Simulation summary

Q: What does PBEsol give for Ti2RuCu (P4/mmm)?
A: The Debye temperature from elastic wave velocities is 410.8 K.

Task: estimate the r2SCAN result for CsCl-type CaCd.
Answer: Debye temperature from elastic wave velocities 235.0 K